compound  space group  theory  remark  average electron effective mass [m_e]
AgSe3SrY  C2/m  WC  -  0.39
Cd3Nb2O8  C2/m  PBEsol  -  0.67
HgMgS3Zn  P3m1  PBEsol  -  0.12
ZrPt2S3Se3  Cm  HSE06+D3(BJ)  -  0.43
FrRb2Ag3P2  R-3m  r²SCAN  -  0.33
Ag3Br4Cs  Pm-3m  PBEsol  -  0.21
InGa2BAs2P2  Cm  PBEsol  doubtful: the gap is so narrow that the bands may be inverted  0.10
BKS4Si  I-4  PBEsol  -  0.80